{"compound": "InGaZnO4", "space_group": "P2/m", "system": "Ga on Zn's site next to interstitial O, with its cations ordered, net spin 0 μB at charge +1 and 1 μB at charge 0, in a metastable form at charge +1", "method": "DD-r2SCAN", "remark": "one charge is never the lowest (negative U); the pair isn't bound at some charges", "mass-weighted structural difference ΔQ = (Σ m_i ΔR_i²)^½ between charge states +1 and 0 [amu^½ Å]": 5.97, "ΔR_max between charge states +1 and 0 [Å]": 0.85}
{"compound": "monoclinic ZrO2", "space_group": "P21/c", "system": "Ti on Zr's site next to interstitial O, charge +1, spin 1/2, about C1 symmetry, nucleus: O with 1 O at 1.35 Å, 1 Ti at 2.11 Å and 2 Zr at 2.37 to 2.42 Å, 1.35 Å from the atom with the most spin", "method": "HSE06", "¹⁷O Fermi contact term [MHz]": -26.4, "¹⁷O dipolar hyperfine coupling T (A∥ = a_iso + 2T) [MHz]": -46.1, "electric quadrupole interaction constant eQV_zz/h of O-17 [MHz]": -14.8, "η": 0.35, "N↑ − N↓ in the atom's Voronoi cell [electrons]": 0.240, "atomic s spin population ρ_s (PAW sphere) [electrons]": 0.004}
{"compound": "4H-silicon carbide", "system": "substitutional scandium impurity at the silicon site neighboring a substitutional vanadium impurity at the silicon site, 4H polytype, charge +1, spin 1/2, on the quasi-cubic site of Si and the quasi-cubic site of Si, about C1 symmetry, nucleus: C with 4 Si at 1.88 to 1.90 Å, 2.81 Å from the atom with the most spin, the lower in isotropic coupling's size of 2 such", "method": "HSE06", "¹³C Fermi contact term a [MHz]": 14.8, "axial component b of the carbon-13 hyperfine tensor (A∥ = a + 2b) [MHz]": 7.50, "N↑ − N↓ in the atom's Voronoi cell [electrons]": 0.067, "atomic s spin population ρ_s (PAW sphere) [electrons]": 0.003, "p-projected spin magnetization within the atom's PAW sphere [electrons]": 0.040}
{"compound": "second intermediate in the aqueous cleavage of the Si-N bond of Si(OSiH3)(NH2)2-NHSiH3 (a cluster model of silicon oxynitride) by HO2⁻ (keeping its O-O bond)", "system": "3 further explicit waters, etchant at 1 mol/L, associative path; at this point: adduct", "method": "B3LYP-D4/C-PCM", "Si–N(leaving group) distance [Å]": 2.088}
{"compound": "thermal atomic layer deposition of iridium on Ir(211) from alternating pulses of Ir(hfac)(CO)2 and NH3", "system": "doses: 10 Pa for 2 s then 100 Pa for 10 s, with 5 s purges, hfac: hexafluoroacetylacetonate", "method": "a mean-field microkinetic model on optB88-vdW//rev-vdW-DF2 (worse than guessing on published processes)", "remark": "this model missed its lab check; every site acts as a step edge in the model; the precursor already loosens a ligand as it lands; the model has no sink for the precursor's carbon, so any that stays limits growth", "minimum temperature of the ALD window, scanned from 50 to 400 °C [°C]": 275}
{"compound": "homogeneous gas reaction in which BBr3 and SiH2Cl2 swap ligands to yield BHBr2 and SiHBrCl2", "method": "ωB97M-V//ωB97X-D3(BJ)", "remark": "not checked against measurements", "ΔH_r(T = 298 K) [kJ/mol]": -26.2, "Gibbs free energy of the products relative to the reactants at 100 °C and 1 bar [kJ/mol]": -31.7, "Gibbs free energy of the products relative to the reactants at 200 °C and 1 bar [kJ/mol]": -33.2, "Gibbs free energy of the products relative to the reactants at 300 °C and 1 bar [kJ/mol]": -34.6, "Gibbs free energy of the products relative to the reactants at 400 °C and 1 bar [kJ/mol]": -36.1}
{"compound": "amorphous mixed oxide of indium, gallium and zinc in the atomic proportions 4:1:1", "system": "O atom (bonded to 3 In and 1 Ga; 3.22 Å from the defect) at an O vacancy (charge +2; the missing O was bonded to 4 In; nearest metals In at 2.2 Å, In at 2.5 Å, In at 2.5 Å, In at 2.6 Å and In at 3.1 Å)", "method": "LAK on r2SCAN geometries", "remark": "such values missed their lab check; a learned potential made the glass", "nuclear quadrupole coupling constant C_Q of ¹⁷O [MHz]": -2.76}
{"compound": "a Si dangling bond (backed by three C) near the interface of SiO2 on the polar faces of 4H-SiC", "system": "0.8 Å into the 4H-SiC from interface 1, the Si face, (0001), of 4H-SiC against SiO2, total charge 0, reaction: Si-F + H2O → Si-OH + HF", "method": "HISS + transition-state theory with a kT/h prefactor", "remark": "one path at one site in one model; the bonds that change differ from those named; not checked against measurements", "lg(k_f/s⁻¹), ZPE-corrected, at 125 °C": -22.0, "lg(k_f/s⁻¹), ZPE-corrected, at 400 °C": -7.5, "log10 k_−1 (k_−1 in s⁻¹, reverse step, ZPE-corrected) at 125 °C": -17.0, "log10 k_−1 (k_−1 in s⁻¹, reverse step, ZPE-corrected) at 400 °C": -4.6}
{"compound": "a free-standing (001) film of 6 cation layers cut from monoclinic (P21/c) Hf0.5Zr0.5O2", "system": "Hf and Zr in alternate planes, 2×1 cell, bare, doped with 2 Nd for Hf and 1 O vacancy per 53 Å² cell, dopants in the second cation layer at the face with the lower vacuum level before doping", "method": "r2SCAN+rVV10", "remark": "not checked against measurements; the doped film is only metastable; includes a move of the O vacancy to the surface", "mean change on doping in the bond vectors of cation layer 1, counted from the face with the higher vacuum level before doping [Å]": 0.03, "mean change on doping in the bond vectors of cation layer 2, counted from the face with the higher vacuum level before doping [Å]": 0.03, "mean change on doping in the bond vectors of cation layer 3, counted from the face with the higher vacuum level before doping [Å]": 0.08, "mean change on doping in the bond vectors of cation layer 4, counted from the face with the higher vacuum level before doping [Å]": 0.21, "mean change on doping in the bond vectors of cation layer 5, counted from the face with the higher vacuum level before doping [Å]": 0.67, "mean change on doping in the bond vectors of cation layer 6, counted from the face with the higher vacuum level before doping [Å]": 0.62}
{"compound": "non-crystalline Ga-Zn oxide of metal composition Ga:Zn = 1:5", "system": "Zn atom (bonded to 4 O; 3.61 Å from the defect) (the higher in coupling of 2 such) at an O vacancy holding one H (charge -1; as H on metal; the missing O was bonded to 4 Zn; nearest metals Zn at 1.9 Å, Zn at 2.0 Å, Zn at 2.1 Å, Zn at 2.2 Å and Zn at 3.4 Å)", "method": "HSE06 on r2SCAN geometries", "remark": "such values missed their lab check; a learned potential made the glass; it may ionize in a larger cell; metals trap two of the electrons, and in HSE06 such forms are almost never as stable as charge +1", "⁶⁷Zn quadrupole coupling constant (C_Q) [MHz]": 26.3}
{"compound": "monoclinic gallium oxide", "system": "substitutional calcium impurity at the gallium site neighboring the oxygen vacancy, CN(Ga site) = 6 O at 2.00 Å on average, CN(O site) = 3 Ga at 1.87 Å on average, total moment 1 μ_B in the 0 charge state and 0 μ_B in the -1 charge state, using the metastable structure of the 0 charge state", "method": "HSE06", "remark": "one charge is never the lowest (negative U); such energies were too low in their lab check", "E_em for electron capture at q = 0 (vertical, if radiative) [eV]": 0.50, "vertical photoionisation energy for electron release from charge state -1 [eV]": 3.28}
{"compound": "reaction NiCp(NO)(g) + 2 SiH3Cl(g) → NiSi2(s) + 5/2 C2H2(g) + 2 H2(g) + NO(g) + 2 HCl(g)", "method": "CCSD(T) with measured sublimation enthalpies and rev-vdW-DF2's formation energy of the solid", "heat of reaction at 298 K (ΔH) [eV]": 5.26}
{"compound": "Pca2₁ HfO2 with 12.5% Ho on cation sites, compensated by vacancies on 3.12% of O sites", "system": "no applied stress, one quasirandom Hf28Ho4O62 supercell, single-domain homogeneous reversal by way of the T phase (P4_2/nmc)", "method": "r2SCAN+rVV10", "mean anion displacement relative to the cations [Å]": 0.413, "effective charge of an anion over its travel [e]": -1.99}
{"compound": "amorphous In-Ga-Zn oxide (In:Ga:Zn = 1:3:6)", "system": "Ga atom (bonded to 4 O; to 5 O without the defect; 3.05 Å from the defect) at interstitial H (charge +1; as a hydroxyl; nearest metals Zn at 2.4 Å, Zn at 2.4 Å, Zn at 2.5 Å, Ga at 2.6 Å and Zn at 2.6 Å)", "method": "LAK on r2SCAN geometries", "remark": "such values missed their lab check; a learned potential made the glass", "⁷¹Ga NMR quadrupolar coupling parameter C_Q [MHz]": 19.3}
{"compound": "reaction Al(N(CH3)2)3* → Al(N(CH3)2)2* + N(CH3)2* on Al/Ni-terminated NiAl(110) precovered with 2.4 Me-amd per nm²", "system": "1.64 nm² cell, Me-amd: N,N'-dimethylacetamidinate", "method": "r2SCAN+rVV10//rev-vdW-DF2", "remark": "the same calculation in rev-vdW-DF2 missed its lab check on clean surfaces' barriers; the saddle has no imaginary mode on a rigid slab; any barrier to entering the layer is left out", "apparent activation energy relative to the gas-phase reactant [eV]": -0.96}
{"compound": "TiN(111) with a complete NH monolayer at the would-be N positions", "system": "O atom (bonded to O, and to Ti of the surface; one of 2 alike) of intact adsorbed O2, 1.08 nm⁻² coverage", "method": "PBEsol ΔSCF on r2SCAN+rVV10 geometries", "remark": "not checked against measurements; an idealized termination; a bond of the surface opens", "shift in O 1s core ionisation energy (binding energy plus adsorbate-free surface work function) relative to oxygen attached to 2 H in H2O gas [eV]": -6.23}